{"compound": "Zr₄GaSi(101)", "space_group": "P4/mcc", "system": "6.2 Å film", "method": "HSE06", "average DOS within approximately ±0.2 eV of the Fermi level [states/eV per atom]": 0.637}
{"compound": "InGa₂Sb₃(110)", "space_group": "Cmc2₁", "system": "13.0 Å film", "method": "HISS+SOC", "E_vac − E_VBM [eV]": 4.9}
{"compound": "Ru₂CoNi₂Al₃", "space_group": "R3m", "method": "r²SCAN", "formation enthalpy [eV/atom]": -0.5}
{"compound": "SnSeTe(100)", "space_group": "C2/m", "system": "5.8 Å film", "method": "HSE06", "E_vac − E_VBM [eV]": 5.6}
{"compound": "KC₂N₂I", "space_group": "C2/m", "system": "boron dopant on a carbon site (B(C)), 1 in 8", "method": "optB86b-vdW", "total spin magnetic moment of the cell [μ_B]": 1, "largest atomic spin magnetic moment [μ_B]": 0.252}
{"compound": "Mg2PtAg3", "space_group": "P2/m", "method": "HISS", "calculated band gap E_g [eV]": 0.0}
{"compound": "AgGaTe₂(112̄0)", "space_group": "R3m", "system": "8.9 Å film", "method": "rMS-RPBEl", "electron affinity χ [eV]": 4.2}
{"compound": "Hf₂Ni₄ZnGa", "system": "(101̄0) surface slab, about 10 Å thick, with Co for the outermost Ni", "method": "GGA-PBEsol", "electron spin polarization in an energy window around E_F [%]": -21.29, "largest atomic spin magnetic moment [μ_B]": 0.700}
{"compound": "Ca₃La₂", "space_group": "R3̄m", "system": "neutral hydrogen interstitial (Hᵢ), 35-atom cell, Ca-rich", "method": "PET-OMat-S (machine-learned potential)", "defect formation enthalpy ΔH_f [eV]": -0.7}
{"compound": "Sc₈Se", "space_group": "P6̄2m", "method": "BEEF-vdW", "calculated band gap E_g [eV]": 0.0}
{"compound": "ordered Rb₁.₅K₀.₅S", "space_group": "P4̄m2", "system": "bismuth dopant on a sulfur site (Bi(S)), 1 in 8", "method": "r²SCAN", "remark": "doubtful", "largest atomic spin magnetic moment [μ_B]": 0.603}
{"compound": "Mg₂LaPt", "space_group": "Cmcm", "method": "GGA-PBEsol", "formation enthalpy [eV/atom]": -0.7}
{"compound": "Sb2OS2", "space_group": "Cmc21", "system": "(100) surface, 7.7 Å film", "method": "TASK", "remark": "doubtful: the cells may differ in a second way, such as a distortion that only some of them made, so their differences needn't come from the stated change", "E_vac − E_VBM [eV]": 5.3}
{"compound": "TaPtTe5", "space_group": "Cmcm", "system": "neutral Te-on-Pt antisite, 42-atom cell", "method": "vdW-DF", "remark": "doubtful", "average DOS within approximately ±0.4 eV of the Fermi level [states/eV per atom]": 0.338}
{"compound": "MnCu₃Al₆(112̄0)", "space_group": "P3m1", "system": "8.2 Å film", "method": "HSE12s", "magnetic moment per atom [Bohr magnetons per atom]": 0.4}
{"compound": "LaGaAl", "space_group": "P6₃/mmc", "system": "lead dopant on a gallium site (Pb(Ga)), 1 in 8", "method": "HSEsol", "average DOS within approximately ±0.4 eV of the Fermi level [states/eV per atom]": 0.427}
{"compound": "Cd₂ZnSeTe₂(100)", "space_group": "I4̄m2", "system": "8.8 Å film", "method": "HSE06", "calculated direct band gap [eV]": 2.139}
{"compound": "AgCuAl6", "space_group": "Fm-3m", "system": "neutral Cu vacancy, 32-atom cell", "method": "r²SCAN", "average outward displacement of the defect's nearest neighbors [Å]": 0.008, "greatest distance moved by any host atom [Å]": 0.010}
{"compound": "NaBeSb", "space_group": "P63/mmc", "system": "(11-20) surface, 8.3 Å film", "method": "r²SCAN", "calculated band gap E_g [eV]": 1.6}
{"compound": "Hf5S8Se2", "space_group": "P3m1", "system": "neutral Se vacancy (site 2 of 2), 45-atom cell, from the pure elements", "method": "GGA-PBEsol", "remark": "doubtful: it includes the strain energy of another functional's geometry", "defect formation enthalpy ΔH_f [eV]": 3.3}
{"compound": "Hf₃Zr₂S₆Se₄", "space_group": "Cm", "method": "r²SCAN+D3(BJ)", "remark": "doubtful", "effective mass of electrons [m_e]": 0.56}
{"compound": "Ta₅MoIr₆", "space_group": "Amm2", "system": "far pair", "method": "SevenNet-0 (machine-learned potential)", "binding energy E_b of the defect pair (negative for attraction) [eV]": -0.029}
{"compound": "Ta₃WRu₂(101)", "space_group": "P4/mmm", "system": "6.0 Å film", "method": "HSE06", "E_vac − E_F [eV]": 4.3}
{"compound": "In6PAs5", "space_group": "R3", "method": "HSE06", "cell parameter a [Å]": 7.419, "length of lattice vector c [Å]": 21.10, "density ρ [g/cc]": 5.421, "mean distance to the closest neighbouring atom [Å]": 2.607, "average distance from In to its 4 nearest neighbors [Å]": 2.628}
{"compound": "FrRbO₄", "space_group": "C2/m", "system": "fluorine dopant on an oxygen site (F(O)) (site 1 of 2), 1 in 16", "method": "GGA-PBEsol", "average DOS within approximately ±0.4 eV of the Fermi level [states/eV per atom]": 1.234}
{"compound": "SrIr₂In₂(100)", "space_group": "I4/mmm", "system": "6.7 Å film", "method": "r²SCAN", "E_vac − E_F [eV]": 4.1}
{"compound": "Sc4PdZnGa2", "space_group": "R-3m", "system": "(11-20) surface, 4.7 Å film", "method": "r²SCAN", "average DOS within approximately ±0.2 eV of the Fermi level [states/eV per atom]": 0.794}
{"compound": "PuNiC₂", "space_group": "Amm2", "system": "sulfur dopant on a carbon site (S(C)), 25% S", "method": "LDA", "average DOS within approximately ±0.4 eV of the Fermi level [states/eV per atom]": 1.621, "electron spin polarization in an energy window around E_F [%]": 83.33, "total spin magnetic moment of the cell [μ_B]": 9.803, "largest atomic spin magnetic moment [μ_B]": 4.792}
{"compound": "In5As2Sb3", "space_group": "Cm", "system": "neutral O interstitial, 30-atom cell, from the pure elements", "method": "r²SCAN+D3(BJ)-ATM", "defect formation enthalpy ΔH_f [eV]": -1.0}
{"compound": "VMoCu₁₀", "space_group": "C2/m", "method": "PBEsol+DMFT", "largest long-lived d-shell local moment in the paramagnetic state [μ_B]": 2.701, "maximum short-time (τ = 0) d-shell moment [μ_B]": 3.065}
{"compound": "Ru₂CoNi", "space_group": "P6̄m2", "system": "neutral nickel antisite on the ruthenium site (Ni(Ru)), 36-atom cell", "method": "GGA-PBEsol", "remark": "doubtful", "total spin magnetic moment of the cell [μ_B]": 7.371}
{"compound": "CaSiN₂(110)", "space_group": "I4̄2d", "system": "9.2 Å film", "method": "HSE06", "E_surf [J m-2]": 1.6}